| compound | symmetry | case | theory | density of states within about 0.4 eV of the Fermi level [states/eV per atom] |
|---|---|---|---|---|
| W4Mo3 | R3m, #160 | neutral W vacancy (next to 5 Mo and 3 W), supercell of 28 atoms | r²SCAN+SOC | 0.501 |
| purple plague (AuAl2) | Fm-3m | Ga substituting for Al, 1 in 16 | vdW-DF2 | 0.289 |
| CaSb3 | C2/m, #12 | neutral Sb self-interstitial, supercell of 32 atoms | optB88-vdW | 0.293 |
| Y2RuCoSi2 | P-4m2, #115 | neutral H interstitial, supercell of 24 atoms | LDA | 0.570 |
| YRhAl4Ge2 | R-3m, #166 | Ni replacing Rh, 1 out of 4 | HSE12s | 0.210 |
| Sn4Ge3Si5 | Pmm2 | neutral Ge vacancy (site 2 of 3), 24-atom cell | HSE06 | 0.176 |
| Ni9SiSb2 | P4/mmm, #123 | - | r²SCAN+rVV10 | 0.672 |
| TaZn | P4/nmm, #129 | - | PBEsol | 0.794 |